DFT results

formula	space group	functional	result
Cu6GeWS8	F-43m	HSE06	calculated band gap with spin-orbit coupling 1.66 eV
Sr2Ca2MnTiGe2O12	P1	HSE06	calculated band gap with spin-orbit coupling 2.80 eV
Cs15NaAu16	Fm-3m	HSE06	calculated band gap with spin-orbit coupling 0.62 eV
Li3Ag2Al5S10	I-4	r2SCANh	calculated band gap with spin-orbit coupling 4.01 eV; density 2.82 g/cm³; energy above competing phases 1 meV/atom